Calculated properties

PBE0-D3(BJ)//ωB97X-D3(BJ) run on the gas-phase dissociative ionization e⁻ + RhBr3 → RhBr2 + Br⁺ + 2 e⁻ (remark: not checked against measurements; a ground state's spin is unsure) finished: thermodynamic energy threshold E_thr at 0 K = 13.47 eV
r²SCAN-D4//ωB97X-D3(BJ) run on gas-phase ion-pair formation e⁻ + WF5(OiPr) → WF4(OiPr)⁺ + F⁻ + e⁻ (remark: not checked against measurements) finished: thermodynamic energy threshold E_thr at 0 K = 9.29 eV
r²SCAN-D4//ωB97X-D3(BJ) run on appearance of Cl⁺ from gaseous AlCl(OH) under electron impact (co-products: Al(OH) + 2 e⁻) (remark: not checked against measurements) finished: thermodynamic energy threshold E_thr at 0 K = 16.34 eV
r²SCAN-D4//ωB97X-D3(BJ) run on dissociative electron attachment to gas-phase W(NH₃) giving W⁻ + NH₃ (remark: not checked against measurements) finished: thermodynamic energy threshold E_thr at 0 K = -0.08 eV